Computed values

PBE run on Hg2SeTe(11-20) surface in P3m1, no. 156, 9.1 Å film finished: VBM depth below vacuum = 5.31 eV
PET-OMat-S+D3(BJ) (machine-learned potential) run on InGa4P2As3 in R3m, Ge substituting for In, 1 in 4 finished: ΔE_sub = 0.26 eV
PBE+D3(BJ) run on Ge2AsP in Cm, no. 8, atomically thin sheet, 1 layer finished: formation energy per atom = 0.08 eV per atom
PBEsol run on Zr2N(001) surface in P4_2/mnm, no. 136, 6.5 Å film finished: surface energy γ = 2.44 J/m2
r2SCAN+D3(BJ) run on CdZn5S6 in P3m1, neutral Zn vacancy (site 3 of 5), 36-atom cell (remark: doubtful: the moment doesn't fit the electron count, so bands are partly filled on this k-mesh) finished: calculated largest energy gap near the Fermi level = 2.031 eV, calculated electronic gap between occupied and empty levels = 0.000 eV
LDA run on Mo2SSe2Te in P3m1, neutral Se vacancy (site 2 of 2), 24-atom cell finished: maximum site-projected spin moment = 0.003 μB
r2SCAN run on HfTi4VN6 in P3m1, no. 156, O atom occupying a N lattice site (O_N) (site 2 of 6), 16.7% O finished: density of states within about 0.4 eV of the Fermi energy = 0.470 states/eV per atom
PBEsol run on Mg4ZnO5(110) surface in I4/mmm, no. 139, 8.5 Å film finished: surface energy γ = 0.96 J/m2